Calculated properties

* HfMn₂F₁₂ (space group R-3): r2SCAN+U E_f -2.93 eV per atom
* RuZrP₂ (space group Pnma): r2SCAN+rVV10 E_f -0.87 eV per atom
* VCr₄CuS₈ (space group R3m): r2SCAN E_f -0.97 eV per atom
* Ti₅B₈C (space group R-3m): r2SCAN E_f -1.09 eV per atom
* Cr₂BaS₅ (space group Fd-3m): r2SCAN E_f -1.06 eV per atom
* Bi₄Ni₃Th₃ (space group I-43d): r2SCAN E_f -0.72 eV per atom
* ZrThSe₂S₂ (space group P2₁/m): r2SCAN+rVV10 E_f -1.84 eV per atom
* NaSbO3 (space group I41): r2SCAN E_f -1.59 eV per atom
* MoHfO₅ (space group Pbcn): r2SCAN+rVV10 E_f -2.80 eV per atom
* In₂Mg₂O₅ (space group P1), treated as non-magnetic: r2SCAN+U E_f -2.37 eV per atom
* LiSm2YTe5 (space group C2/m): r2SCAN E_f -1.63 eV per atom
* MoGaTe₂ (space group Cmmm): r2SCAN+rVV10 E_f 0.07 eV per atom
* Ga₂Mg₂O₅ (space group P-3m1): r2SCAN E_f -2.43 eV per atom
* TcWLi₂O₆ (space group R3): r2SCAN+U E_f -2.15 eV per atom
* AuCuGe (space group Pnma): r2SCAN E_f 0.08 eV per atom
* Zn2S3 (space group I41/amd): r2SCAN+rVV10 E_f -0.71 eV per atom
* CrGa₂O₅ (space group P2/m): r2SCAN+U E_f -2.11 eV per atom
* AlInMgSiAs₄ (space group I-4): HSE06 E_f -0.43 eV per atom
* TeSO (space group P-1): r2SCAN+rVV10 E_f -0.52 eV per atom
* NiPtF6 (space group Fm-3m): r2SCAN E_f -1.74 eV per atom
* MoMn₃O₆ (space group R3): r2SCAN E_f -2.04 eV per atom
* TaHf₂C (space group C222₁): r2SCAN E_f -0.45 eV per atom
* Ga3AlO3 (space group Cmc21): r2SCAN E_f -1.65 eV per atom
* ordered FeSn₀.₅Ge₀.₅ (space group P3m1): r2SCAN E_f 0.02 eV per atom
* Li2B3O4N (space group Cmc21): r2SCAN E_f -2.24 eV per atom
* ordered AsTeI₀.₂₅Cl₀.₇₅ (space group R3m): r2SCAN+rVV10 E_f -0.33 eV per atom
* PbMgK₂ (space group Cmcm): r2SCAN E_f -0.24 eV per atom
* Na2FeIrO6 (space group P21/c): r2SCAN+U E_f -1.34 eV per atom
* ordered ScCo₂Sn₀.₅Ge₀.₅ (space group P4/mmm): PBEsol E_f -0.46 eV per atom
* VAg₂LiO₄ (space group I-4): r2SCAN E_f -1.68 eV per atom
* SrY3HfN5 (space group P21/m): r2SCAN E_f -1.80 eV per atom
* SnNi₃O₅ (space group Pc): r2SCAN+U+rVV10 E_f -1.42 eV per atom